LC-ωPBE-D3(BJ)/SMD//B3LYP-D4 run on cleavage of the Si–Cl bond in the Si(SiH3)3–Cl cluster model of halogen-etched silicon by HF2⁻ in aqueous solution, microsolvated by 2 extra waters, 1 mol/L etchant, associative route (remark: this method missed its lab check; no saddle was found, so a constrained structure stands in for it) finished: G_rel(TS2) at 25 °C (Si–Cl bond rupture, isolated reactants = 0) = -0.3 kJ/mol
r²SCAN+rVV10 run on layered hexagonal (held flat) GaN with Li on 12.5% of the cation sites and Si on 25% of the cation sites, stress-free, one quasi-random Ga30Si12Li6N48 cell (remark: not checked against measurements) finished: a-axis length = 3.289 Å, cell length c = 4.435 Å
r²SCAN ΔSCF on r²SCAN+rVV10 geometries run on bare Ir(111) surface, Cl atom (in Cl4Ta; bonded to Ta) of the adsorbed product of the step TaCl5 → TaCl4* + Cl*, coverage = 0.98/nm2 (remark: not checked against measurements; the product may have lower forms) finished: ΔE_B(Cl 2p3/2) + Φ(adsorbate-free surface), relative to the average over 5 Cl bonded to Ta in gaseous TaCl5 = -1.93 eV, initial-state part of the Cl 2p3/2 shift (relative to Cl bonded to Ta in gaseous TaCl5, a mean over 5 such atoms, after adding the adsorbate-free surface's work function) = 0.03 eV, final-state (screening) part of the Cl 2p3/2 shift (relative to Cl bonded to Ta in gaseous TaCl5, a mean over 5 such atoms, after adding the adsorbate-free surface's work function) = -1.96 eV
optB86b-vdW run on a parallel bilayer of GaSe-type InS midway between AbbA BccB and AbbA CaaC stacking, sites lettered from the bottom, anions in capitals (remark: not checked against measurements) finished: sliding energy measured from the AbbA BccB registry = 19.94 meV per unit cell, vertical distance between the nearest atomic planes of adjacent layers = 3.078 Å
r²SCAN+rVV10 run on hydroxylated monoclinic HfO2(001), with 7.6 bridging OH per nm², reaction O-AlEt2* + H2O → O-AlEt(OH)* + C2H6 (co-reactant's ligand exchange; following O-H* + AlEt3 → O-AlEt2* + C2H6; the grafted Al is bonded to two O of the surface), in-plane supercell area of 1.06 nm² finished: TS bond length of the new H-C bond = 1.34 Å, TS bond length of the new Al-O bond = 2.78 Å, saddle-point distance R(O···H) of the bond broken in the reaction = 1.31 Å, saddle-point distance R(Al···C) of the bond broken in the reaction = 2.14 Å, lower bound for the imaginary frequency ν‡ at the saddle point = 919 cm^-1
r²SCAN+rVV10 with HSE06 band edges run on Ge4SeS3 [P-1], Hf on Ge's site, an ordered alloy, on the 2i site with 3 S neighbours at a mean 2.44 Å (remark: such peaks were too low in GaN) finished: luminescence peak if a centre of charge +1 captures a hole radiatively = 0.62 eV
DFT-PBEsol run on Si0.5Ge0.5(100) with OH bonded to each dimer's Si and H bonded to its Ge, alternating from side to side along the dimer row, band of the antisymmetric Hf-Cl stretch of Cl bonded to Hf (mixed with the motion of the slab's own bonds; 2 modes per cell) at the reacting site after the step O-H* + HfCl4 → O-HfCl3* + HCl, in-plane cell area of 1.2 nm² (remark: not checked against measurements; one random arrangement of the alloy; the product may have lower forms; less sure, as it couples to atoms that were held) finished: absolute IR intensity A per cell (E-field perpendicular to the surface) = 23 km/mol
HSE06 on r²SCAN geometries run on a-InGaZnO (In:Ga:Zn = 2:1:2), O atom (bonded to 1 Ga and 2 Zn; 3.44 Å from the defect) at an O vacancy (charge 0; the missing O was bonded to 2 In and 1 Zn; nearest metals In at 1.7 Å, In at 1.9 Å, Zn at 2.0 Å, Zn at 2.9 Å and Ga at 3.6 Å) (remark: such values missed their lab check; a learned potential made the glass) finished: nuclear quadrupole coupling constant C_Q of ¹⁷O = 4.36 MHz
LAK on r²SCAN geometries run on amorphous Ga-Zn mixed oxide with a molar Ga-to-Zn ratio of 1:1, O atom (bonded to 2 Ga and 1 Zn; 2.67 Å from the defect) at an O vacancy (charge 0; the missing O was bonded to 1 Ga and 3 Zn; nearest metals Zn at 1.5 Å, Zn at 1.6 Å, Zn at 1.9 Å, Ga at 1.9 Å and Zn at 3.7 Å) (remark: such values missed their lab check; a learned potential made the glass) finished: nuclear quadrupole coupling constant C_Q of ¹⁷O = 4.56 MHz
DFT-r2SCAN run on MgO [Fm-3m], Pt_Mg, total magnetic moment 1 μB for q = -1 and 0 μB for q = -2 finished: total mass-weighted distortion ΔQ (-1/-2) = 12.39 amu^½ Å, max. atomic displacement, -1/-2 = 0.83 Å
HSE06 on r²SCAN geometries run on a-InGaZnO (In:Ga:Zn = 1:1:2), Zn atom (bonded to 4 O; 3.65 Å from the defect) at an O vacancy with one H 2.4 Å away (charge -1; as H on metal; the missing O was bonded to 1 In, 1 Ga and 2 Zn; the metals nearest to the vacant site are Zn at 1.5 Å, Zn at 1.6 Å, In at 2.0 Å, Ga at 3.0 Å and Ga at 3.6 Å) (remark: such values missed their lab check; a learned potential made the glass; it may ionize in a larger cell; metals trap two of the electrons, and in HSE06 such forms are almost never as stable as charge +1; includes a lasting rearrangement of the glass) finished: C_Q (e²qQ/h) of ⁶⁷Zn = 24.9 MHz
DFT-HSE06 run on zeta-Nb2O5, Zn_i (remark: a lower state may be missing; the host's gap is unsure; this method missed its lab check) finished: transition level ε(+/2+) measured down from the CBM = 0.28 eV
RPBE run on interfacial In in the Mo(110)/Ti-TiN(111) coincidence interface (Ti-terminated TiN), 0.98 nm² of interface per solute atom, surface cell ratio 14:13, relative rotation 0.8°, residual TiN strain 0.2% / -2.7% (remark: the same calculation in r2SCAN missed its lab check; an idealized interface, with no sites tried inside the TiN) finished: Rice-Wang change in cleavage work per impurity atom (negative when embrittling), impurity left on the TiN side of the cleaved interface = -1.14 eV
PBEsol on r²SCAN+rVV10 geometries run on freestanding (-111)-oriented monoclinic ZrO2 (P21/c) thin film with a thickness of 3 cation layers, adsorbate density 4 H2O/44 Å² on each face (remark: not checked against measurements; some molecules are loosely bound and turn easily; sensitive to the arrangement of H) finished: abs. face-to-face vacuum-level offset = 0.04 eV
LAK on r²SCAN geometries run on amorphous In2O3, O atom (bonded to 4 In at 2.09 to 2.27 Å), defect-free, quenched sample 5 (remark: such values missed their lab check; a learned potential made the glass) finished: nuclear quadrupole coupling constant C_Q of ¹⁷O = 2.68 MHz
r²SCAN ΔSCF on r²SCAN+rVV10 geometries run on bare Ta(110) surface, surface Ta atom (bonded to H and 10 Ta, and to 2 C of the adsorbate; 0.1 Å above the adsorbate-free surface's top heavy atom; one of 2 alike) beside reacted GaEt3 (split into C2H5Ga (on Ta), C2H5 (on Ta), C2H4 (on Ta) and H (on Ta)), coverage = 0.81/nm2 (remark: its lab check passed, but had no case like this; other products may be lower) finished: binding energy of the Ta 4f7/2 photoemission line (zero at the Fermi level, calibrated using one measured line) = 22.04 eV, binding energy offset of the tantalum 4f7/2 photoemission peak from the substrate's own peak = 0.48 eV, Ta 4f7/2 initial-state shift vs. the substrate line = 0.51 eV, Ta 4f7/2 final-state shift vs. the substrate line = -0.03 eV
DFT-r2SCAN run on BAs [F-43m], under a constant hydrostatic pressure of 8 GPa, in shear on (111) along [11-2], other stresses relaxed, stress and strain counted from the hydrostatic state finished: normal strain ε_n across the shear plane at γ = 21% = 0.7 %, normal strain ε_n across the shear plane at γ = 24.5% = 0.8 %, normal strain ε_n across the shear plane at γ = 28% = 0.8 %, normal strain ε_n across the shear plane at γ = 31.5% = 0.8 %, normal strain ε_n across the shear plane at γ = 35% = 0.7 %, normal strain ε_n across the shear plane at γ = 38.5% = 0.6 %
DFT-PBEsol run on diffusion of the pair of substitutional Mo and a vacancy on Si sites in bulk MnP-type NiSi (remark: not checked against measurements) finished: activation energy for migration = 1.37 eV
DFT-HSE06 run on F-treated OSi2≡Si dangling bond near the interface of the Hf0.5Zr0.5O2/SiO2 bilayer on Si(001), depth 0.5 Å in the Si, lower (001) face against SiO2, interface 4 (remark: one site in one model; the site was built around H, so may be tight; a lower structure may be missing; not checked against measurements) finished: binding energy ΔE_b at E_F − E_V(Si) = 0 (reference: F interstitial 6.6 Å into the Si, positive for a bound state) = 2.78 eV, binding energy E_b vs. F_i located 6.6 Å into the Si (E_F at mid-gap of Si, positive = bound) = 3.59 eV, E_b (relative to F_i at 6.6 Å depth in Si, E_F = E_C of Si, positive if bound) = 3.53 eV
a collision-limit estimate on CCSD(T)//PBE0-D3(BJ) run on gas-phase reaction RuBr3 → RuBr2 + Br (remark: not checked against measurements; spin-orbit coupling is treated only roughly; the program warned about an electronic state) finished: log10 of an upper bound on the high-pressure rate constant in s⁻¹ at 200 °C = -6.0, log10 of an upper bound on the high-pressure rate constant in s⁻¹ at 300 °C = -2.3, log10 of an upper bound on the high-pressure rate constant in s⁻¹ at 400 °C = 0.3
transition-state theory on RPBE run on a single S adatom on Mo(211) (remark: the same calculation in r2SCAN+rVV10 missed its lab check on barriers; the prefactor is assumed, and may be tenfold off) finished: rate constant k_hop(25 °C) per path, easiest direction = 7.4e+08 s⁻¹, rate constant k_hop(100 °C) per path, easiest direction = 5.7e+09 s⁻¹, rate constant k_hop(250 °C) per path, easiest direction = 6.3e+10 s⁻¹, rate constant k_hop(400 °C) per path, easiest direction = 2.6e+11 s⁻¹
r²SCAN-D4//ωB97X-D3(BJ) run on product-side complex in the gas-phase protolytic ligand exchange MoH(O)2I + H2 → MoH2(O)2 + HI, multiplicity: singlet (remark: not checked against measurements) finished: enthalpy relative to the separated reactants at 298 K = 101.4 kJ/mol
DFT-HSE06 run on alpha-Al2O3 [R-3c], Hf on Al's site next to Hf on Al's site, in its lowest form at each charge (remark: the spin is unsure; the supercell may bias an open shell's anisotropy; not checked against measurements) finished: lowest eigenvalue of the elastic dipole tensor in charge state 0 (positive for lattice expansion) = 29.3 eV, median of the three elastic dipole tensor eigenvalues for the defect with charge 0 (positive when the crystal tends to expand) = 35.8 eV, largest principal value of the elastic dipole tensor in charge state 0 (positive for lattice expansion) = 47.0 eV
rev-vdW-DF2 run on atomic iodine on the silicon-terminated (112) face of tetragonal MoSi2 precovered with fluorine at 14.5 atoms/nm², in-plane cell area 1.24 nm² (remark: this method missed its lab check on clean surfaces; the surface itself rearranges; the layer rearranges into a higher form than its reference, and a lower one may exist; the layer has a lower arrangement that the search missed; may include a further rebuilding of the surface) finished: E_ad (negative = bound) = -1.90 eV, change in adsorption energy relative to the clean surface (positive = weaker binding) = 0.81 eV